Simulation summary

Cu3Mg2Sb (P-3m1, no. 164) / DFT-HSE06 / volume per atom 16.6 Å³/atom
Br2Cl4PdSe2 (P-1, no. 2) / rVV10 / volume per atom 28.2 Å³/atom